[PBE0-D3(BJ)//ωB97X-D3(BJ)] the gas-phase dissociative electron attachment e⁻ + SeH(SH) → Se(SH) + H⁻ (remark: not checked against measurements): thermochemical threshold energy at 0 K = 2.16 eV
[optB88-vdW//rev-vdW-DF2] AlCl2(ads) → AlCl(ads) + Cl(ads) on Al3Sc(111) with mixed Al/Sc termination (remark: the same calculation in rev-vdW-DF2 missed its lab check): activation barrier from the adsorbed reactant = 0.21 eV
[LC-ωPBE-D3(BJ)/SMD//B3LYP-D4] aqueous oxidation of the Si-Si bond of SiH(OSiH3)2-SiH3 (a cluster model of silicon's native oxide) by HO2⁻, 3 further explicit waters, etchant at 1 mol/L, multistep oxidation (remark: this method missed its lab check): Gibbs energy of the reactant complex relative to the separated reactants (25 °C) = 28.0 kJ/mol, Gibbs energy of the intermediate relative to the separated reactants (adduct, 25 °C) = -0.9 kJ/mol, Gibbs energy of the second transition state relative to the separated reactants (Si-O forms, Si-Si breaks and O-O breaks, 25 °C) = 50.1 kJ/mol, Gibbs energy of the product complex relative to the separated reactants (25 °C) = -545.7 kJ/mol
[transition-state theory on r2SCAN+rVV10] a-Al2O3 (7.2 OH/nm²), reaction [C4H9O3P]H* + MoOCl4 → [C4H9O3P]MoOCl3* + HCl at a full inhibitor layer of butylphosphonic acid (bound by BuPO3H2 + OH* → PC4H10O3* + H2O; 5.4 per nm²), 1.11 nm² cell, gas at 10 Pa (remark: not checked against measurements; from a constrained structure, not a true saddle; one patch of a glass that a learned potential made; the reference layer relaxed to a lower form; the slab has a lower form; the true top may be higher; with estimated vibrations): Arrhenius activation energy of the reaction from the adsorbed state (400 °C) = 1.21 eV, log10 of the prefactor of the reaction from the adsorbed state in s⁻¹ (400 °C) = 12.3, log10 of the rate constant of the reaction from the adsorbed state in s⁻¹ (400 °C) = 3.2, log10 of the reaction probability per collision (400 °C) = -10.8
[r2SCAN ΔSCF on r2SCAN+rVV10 geometries] clean CoSi2(111) surface with Si–Co–Si trilayer termination, surface Co atom (bonded to 7 Si, and to O of the adsorbate; 0.5 Å below the adsorbate-free surface's top heavy atom) beside intact adsorbed OH, coverage 0.91 per nm² (remark: its lab check passed, but had no case like this; its calibration, in a metal, may not carry over): core-level Co 2p3/2 binding energy (from the Fermi level, calibrated to one measured line) = 778.20 eV
[LDA] polar orthorhombic Hf0.75Zr0.25O2 (S.G. 29, Pca21), 1.56% O site vacancies, uncompensated, stress-free, one quasi-random Hf24Zr8O63 cell (remark: not checked against measurements): lattice constant a = 5.190 Å, lattice constant b = 4.987 Å, lattice constant c = 4.996 Å
[r2SCAN+rVV10] polar orthorhombic (Pca21) ZrO2 with Sr on 3.12% of the cation sites and compensating vacancies on 1.56% of the O sites, (001) film at -3% biaxial strain, one quasi-random Zr31SrO63 cell, uniform polarization reversal with oxygen crossing the cation planes, through Pbcm (remark: this method missed its lab check; real films switch at far lower fields): intrinsic coercive field from the path's steepest slope (forward) = 14.7 MV/cm, intrinsic coercive field from the path's steepest slope (backward) = 17.5 MV/cm
[RPBE on rescaled r2SCAN geometries] RuAl (space group Pm-3m), free-standing 1.04 nm thick (100) film, 7 atomic layers, both faces Al-terminated, 300 K, current along [011] (remark: not checked against measurements): ballistic conductance per width = 9.84 G₀/nm, ballistic conductance per cross-sectional area = 0.721 ×10¹⁵ S/m², ratio to the bulk's ballistic conductance per area = 0.543, ratio to the bulk's conductivity (at the same constant relaxation time) = 0.568
[rev-vdW-DF2//r2SCAN+rVV10] α-cristobalite SiO2(101) slab terminated with OCH3 at 4.9 groups/nm², reaction OMe* + aniline → NHPh* + MeOH, 1.63 nm² cell (remark: r2SCAN+rVV10 missed its lab check on barriers): activation barrier (from the adsorbed state) = 1.96 eV, transition-state energy (relative to the separated reactants) = 1.40 eV
[transition-state theory on HSE06-D3(BJ)//r2SCAN+rVV10 (no better than guessing on published processes)] Si(100)-(2×1), with one H on each dimer atom versus amorphous SiO2 with 4.1 OH per nm², initial uptake of dicarbonyl(methylcyclopentadienyl)(nitrosyl)molybdenum with no inhibitor, precursor at 10 Pa (remark: r2SCAN+rVV10 missed its lab check on sticking probabilities; first steps on ideal surfaces, not a film's selectivity; one patch of a glass that a learned potential made; the slab has a lower form; this approach missed its lab check on selectivity): log10 of the uptake rate on H-terminated Si over that on SiO2 (150 °C) = -3.0, log10 of the uptake rate on H-terminated Si over that on SiO2 (250 °C) = -2.5, log10 of the uptake rate on H-terminated Si over that on SiO2 (350 °C) = -2.1
[r²SCAN] hydrogen interstitial (H_i) in amorphous In-Zn oxide with In:Zn = 1:1, charge 0, with H bonded to Zn at 1.72 Å, Zn at 1.78 Å, In at 2.43 Å, and 2.49 Å from the nearest O (remark: a learned potential made the glass): Bader charge of H = -0.31 e
[transition-state theory on r2SCAN+rVV10] a-Si3N4 with 4.3 NH2/nm² and 4.3 NH/nm², reaction N-H* + SiMe3Cl → N-SiMe3* + HCl (SiMe3Cl = chlorotrimethylsilane), 1.16 nm² cell, gas at 10 Pa (remark: this method missed its lab check on sticking probabilities; its edge-sharing tetrahedra may be unusually reactive; one patch of a glass that a learned potential made; the adsorbed by-product has given its proton to another atom; the slab has a lower form): log10 of the reverse rate constant in s⁻¹ (250 °C) = 1.8
[scalar-relativistic LDA] an isolated pair of neutral O and Hg atoms, lowest electronic state found, head-on collision, by centre-of-mass energy (remark: not checked against measurements): distance of closest approach (at 1000 eV) = 0.4974 Å, distance of closest approach (at 3000 eV) = 0.3357 Å
[r²SCAN] zincblende Si0.5Ge0.5, nickel on the silicon site (Ni_Si), an ordered alloy, net spin 1 μB at charge -1 and 2 μB at charge -2 (remark: the spin is unsure; this method missed its lab check): transition level above valence band (-1/-2) = 0.63 eV, transition level below conduction band (-1/-2) = 0.15 eV
[r2SCAN with semicore states] a-InGaZnO4 at a low density of 4.75 g/cm³, O atom (bonded to 1 Ga and 2 Zn at 1.78 to 2.01 Å), defect-free, quenched sample 6 (remark: such values missed their lab check; a learned potential made the glass): quadrupole coupling C_Q of ¹⁷O = 4.89 MHz
[HSE06 on r2SCAN geometries] amorphous In2O3, In atom (bonded to 5 O at 2.08 to 2.27 Å) (the lower in coupling of 2 such), defect-free, quenched sample 2 (remark: such values missed their lab check, which had only other elements; a learned potential made the glass): quadrupole coupling C_Q of ¹¹⁵In = -179 MHz
[PBE0-D3(BJ) on r2SCAN+rVV10 geometries] phosphosilicate glass (P/Si molar ratio 0.125, simulated as Si32P4O74), reaction P-O + NH3 → P-NH2 + H-O of one molecule with one P-O bond, at one 1.58 Å bond picked for a low transition state, with the attacked P bonded to 4 O, and the leaving O to 2 P at an angle of 132° to the bond (remark: the glass is a bond-switching model): calculated gap of the cell at Γ (before the molecule comes) = 7.79 eV, calculated gap of the cell at Γ (with the molecule beside it, before it reacts) = 7.25 eV, calculated gap of the cell at Γ (at the transition state) = 6.63 eV, calculated gap of the cell at Γ (in the product) = 7.29 eV
[r2SCAN+rVV10 on rev-vdW-DF2 geometries] bare TiN(100), ordered monolayer of the phosphonic acid C11H25O3P (R-PO(OH)2 → RPO3H* + ½ H2, R = undecyl), 3.2 molecules per nm², 2 per cell (remark: this kind of calculation missed its lab check; such changes were mostly too negative): change in work function on coating = 0.45 eV
[r²SCAN] amorphous GaZnO_x (Ga/Zn = 1/1), O atom (neighbours Ga at 1.82 Å (which has 3 O), Ga at 1.85 Å (4 O), Zn at 2.10 Å (4 O); 1.46 Å from the defect) at an O vacancy (charge +1; the missing O was bonded to 3 Ga; nearest metals Ga at 1.8 Å, Ga at 2.0 Å, Ga at 2.1 Å, Zn at 3.3 Å and Zn at 3.6 Å) (remark: not checked against measurements; a learned potential made the glass; this form is never the stable one in HSE06): isotropic ¹⁷O hyperfine coupling = -56.1 MHz, principal ¹⁷O hyperfine value (smallest in size) = -38.1 MHz, principal ¹⁷O hyperfine value (middle in size) = -38.7 MHz, principal ¹⁷O hyperfine value (largest in size) = -91.4 MHz
[optB88-vdW//rev-vdW-DF2] CH3C(C)O* → CH3CC* + O* on Ru/Si-terminated RuSi(110) with the CsCl structure (remark: not checked against measurements): reaction energy (each species adsorbed separately) = 0.12 eV
[ωB97M-V//ωB97X-D3(BJ)] gaseous RhI(CO)2, name: dicarbonyliodorhodium: I 5p share of the orbital emptied by vertical ionization = 84 %, Rh 4d share of the orbital emptied by vertical ionization = 11 %, root-mean-square radius of the orbital emptied by vertical ionization = 1.9 Å
[RPBE] Mg dopant in an asymmetrical Σ9 [1-10] (111)/(-1-15) tilt grain boundary of FCC Cu, one solute atom per 1.00 nm² (remark: the same calculation in r2SCAN missed its lab check): segregation energy from a substitutional site in bulk Cu (negative if bound) (most stable site) = -0.40 eV
[r2SCAN+rVV10//ωB97M-V] gas-phase reaction SiH3Cl → SiH2 + HCl (remark: the same calculation in ωB97M-V missed its lab check on main-group barriers; the saddle lies below the separated products): activation enthalpy at 298 K (one step) = 290.3 kJ/mol
[DD-RSH-CAM] HfSiO4 (space group I41/amd), interstitial boron atom (B_i) (remark: a lower state may be missing; this method missed its lab check): highest stable charge = 3 e, lowest stable charge = -3 e